Simulation summary

Crystal	Symmetry	Functional	TDDFT principal electron energy-loss peak position [eV]
AlBS3	C2/m	time-dependent r2SCAN	19.3
BaBi2O4	C2/m	time-dependent r2SCAN	25.8
W5B2C4	No. 194	time-dependent r2SCAN	27.6
Re7Ir	No. 194	time-dependent r2SCAN	29.0
WMoB8	No. 187	time-dependent r2SCAN	26.1
WIrBe2	No. 225	time-dependent r2SCAN	24.9
MgIrB4	No. 55	time-dependent r2SCAN	22.8
Tc	No. 194	time-dependent r2SCAN	28.3
Os3IrB4	No. 187	time-dependent r2SCAN	29.1
TiMoB4	Immm	time-dependent r2SCAN	24.8
Ba7Ir6O19	C2/m	time-dependent r2SCAN	28.5
Li2AcAlS4	No. 152	time-dependent r2SCAN	19.6